First-principles data

PBE gives HfReS2Te2 (space group Imm2) a mean density of states in a window of roughly ±0.4 eV centred on EF of 0.469 states/eV per atom.
PBEsol gives a neutral H vacancy in PbHCl (space group P6_3/mmc) (24-atom cell) a mean density of states in a window of roughly ±0.4 eV centred on EF of 0.154 states/eV per atom.
PBE gives Ti3Co3GeSi2 (space group P31m) (remark: doubtful: the average over energy may be far from the value at the Fermi level itself, and can even change the other way) a mean density of states in a window of roughly ±0.4 eV centred on EF of 0.714 states/eV per atom.
PBEsol gives an Al substitutional on vanadium in a sheet of VSe2 (under +1.6% of biaxial strain in its plane, 1 in 12) (remark: not the ground state) a mean density of states in a window of roughly ±0.4 eV centred on EF of 0.573 states/eV per atom, a spin polarization P close to the Fermi level of 1.11 % and a maximum site-projected spin moment of 0.846 μB.
PBEsol gives an Au substitutional on Pt (site 1 of 2) in WMoPt2 (space group Pmm2) (6.25% Au) a mean density of states in a window of roughly ±0.4 eV centred on EF of 0.659 states/eV per atom.
PBE gives WMoSi4 (space group Cmme) a mean density of states in a window of roughly ±0.4 eV centred on EF of 0.128 states/eV per atom.
PBEsol predicts that a Mn substitutional on Mo in TaWMoN3 (space group R3) (1 in 4) has a mean density of states in a window of roughly ±0.4 eV centred on EF of 0.391 states/eV per atom, a spin polarization P close to the Fermi level of -1.55 %, a total spin moment per cell of 3.606 μB and a maximum site-projected spin moment of 3.216 μB.
r2SCAN predicts that an Al substitutional on Sn (next to 3 Ge and 1 Sn) in Sn5Ge3Si2 (space group R3m) (20% Al) (remark: doubtful) has a mean density of states in a window of roughly ±0.4 eV centred on EF of 0.211 states/eV per atom.
PBEsol predicts that an In substitutional on Si (next to 1 Ge and 3 Sn) in Si2GeSn (space group P3m1) (12.5% In) has a mean density of states in a window of roughly ±0.4 eV centred on EF of 0.174 states/eV per atom.
PBE gives a neutral interstitial N atom in L12 Fe3Pd (space group Pm-3m) (32-atom cell) a mean density of states in a window of roughly ±0.4 eV centred on EF of 1.055 states/eV per atom, a spin polarization P close to the Fermi level of -55.50 % and a maximum site-projected spin moment of 2.708 μB.
PBE+D3(BJ) predicts that a neutral Ca-on-Hg antisite in CaHg (space group Cmmm) (under +1% of biaxial strain in the (110) plane, 32-atom cell) has a mean density of states in a window of roughly ±0.4 eV centred on EF of 0.615 states/eV per atom.
PBE gives a Ga substitutional on Zn in B2 MnZn (space group Pm-3m) (1 in 16) a mean density of states in a window of roughly ±0.4 eV centred on EF of 0.652 states/eV per atom, a total spin moment per cell of 0.000 μB and a maximum site-projected spin moment of 3.268 μB.
PBEsol predicts that a Sb substitutional on Sn in Mn3Sn (space group P6_3/mmc) (1 in 6) has a mean density of states in a window of roughly ±0.4 eV centred on EF of 1.034 states/eV per atom, a spin polarization P close to the Fermi level of 28.70 %, a total spin moment per cell of 29.58 μB and a maximum site-projected spin moment of 1.618 μB.
WC predicts that a neutral Ti-on-Ge antisite in Ti2SiGe (space group C2/m) (under +2.4% of biaxial strain in the (001) plane (on the ordered crystal's own axes), 36-atom cell) has a mean density of states in a window of roughly ±0.4 eV centred on EF of 0.719 states/eV per atom.
r2SCAN gives a neutral Br vacancy (2-fold site) in BiVP2Br2 (space group Pm) (24-atom cell) a mean density of states in a window of roughly ±0.4 eV centred on EF of 0.366 states/eV per atom, a spin polarization P close to the Fermi level of 49.38 %, a total spin moment per cell of 2.526 μB and a maximum site-projected spin moment of 1.240 μB.
PBE gives a neutral Si-on-Ni antisite in FeNiSi4 (space group R-3m) (24-atom cell) a mean density of states in a window of roughly ±0.4 eV centred on EF of 0.369 states/eV per atom.
rev-vdW-DF2 predicts that a neutral interstitial H atom in TaWSe4 (space group P-3m1) (36-atom cell) has a mean density of states in a window of roughly ±0.4 eV centred on EF of 0.440 states/eV per atom.
PBE gives an atomically thin sheet of HfSeTe a mean density of states in a window of roughly ±0.4 eV centred on EF of 0.199 states/eV per atom.
r2SCAN predicts that neutral interstitial O in rutile RuO2 (24-atom cell) has a mean density of states in a window of roughly ±0.4 eV centred on EF of 0.574 states/eV per atom.
PBEsol predicts that Ba10InAl10Bi (space group Pmm2) has a mean density of states in a window of roughly ±0.4 eV centred on EF of 0.533 states/eV per atom.
PBEsol predicts that Bi substituting for Sn in SnGeSb2 (space group I-42d) (12.5% Bi) (remark: doubtful: the k-mesh, or the interpolation on it, may be too coarse) has a mean density of states in a window of roughly ±0.4 eV centred on EF of 0.488 states/eV per atom.
PBEsol predicts that ScNi3 (space group Pm-3m) has a mean density of states in a window of roughly ±0.4 eV centred on EF of 0.988 states/eV per atom, a spin polarization P close to the Fermi level of -23.69 % and a maximum site-projected spin moment of 0.200 μB.
LAK predicts that a neutral B-on-Si antisite in Ti6BSi2 (space group P-62m) (27-atom cell) has a mean density of states in a window of roughly ±0.4 eV centred on EF of 0.653 states/eV per atom.
revPBE gives Zr2VCoH6 (space group Amm2) a mean density of states in a window of roughly ±0.4 eV centred on EF of 0.422 states/eV per atom, a spin polarization P close to the Fermi level of -11.56 % and a maximum site-projected spin moment of 1.084 μB.